{"compound": "tetragonal VPbO₃", "system": "start: r²SCAN", "method": "DFT (r2SCAN)", "r2SCAN mean-field band gap underlying one-shot GW [eV]": 1.17}